DFT results

At the r2SCAN level, platinum-site gold in Pt4Cu3Al (C2/m) (1 in 16) shows a unit-cell parameter a of 5.632 angstrom, a lattice constant b of 5.626 angstrom, a lattice constant c of 7.447 angstrom, an average distance from the dopant site to its 12 nearest neighbors of 2.718 angstrom and a lattice volume change on a per-atom basis of 0.517 %.
According to r2SCAN, SrPt4ZnSb (P-1) has a unit-cell parameter a of 5.453 angstrom, a lattice constant b of 5.453 angstrom and a lattice constant c of 10.59 angstrom.
According to r2SCAN, nitrogen-site phosphorus (next to 6 Y) in YScN2 (P-3m1) (1 in 24) has a unit-cell parameter a of 3.350 angstrom, a lattice constant c of 16.43 angstrom, an average distance from the dopant site to its 6 nearest neighbors of 2.554 angstrom and a lattice volume change on a per-atom basis of 2.311 %.
According to r2SCAN, PtGaAl4 (Fddd) has a unit-cell parameter a of 8.414 angstrom, a lattice constant b of 8.414 angstrom and a lattice constant c of 11.92 angstrom.
According to r2SCAN, iridium-site iron in IrCoSi (P4/nmm) (1 in 8) (remark: doubtful: the cells may be in different spin or electronic states, so their differences needn't come from the stated change) has a unit-cell parameter a of 3.554 angstrom, a lattice constant c of 5.847 angstrom, an average distance from the dopant site to its 9 nearest neighbors of 2.588 angstrom and a lattice volume change on a per-atom basis of 1.187 %.
According to r2SCAN, Fe2CoAl4 (I4/mmm) has a unit-cell parameter a of 5.623 angstrom and a lattice constant c of 5.673 angstrom.
According to r2SCAN, CaPd2GeSi (I4mm) has a unit-cell parameter a of 4.235 angstrom and a lattice constant c of 10.04 angstrom.
According to r2SCAN, mercury-site thallium (site 2 of 2) in ordered HgSn0.5Si0.5As2 (I-4) (1 in 8) has a unit-cell parameter a of 6.070 angstrom, a lattice constant c of 11.56 angstrom, an average distance from the dopant site to its 4 nearest neighbors of 2.778 angstrom and a lattice volume change on a per-atom basis of 1.348 %.